ordered W0.5Mo0.5S2, two-dimensional structure
functional: DFT (LDA)
valence band maximum below the vacuum level: 6.07 eV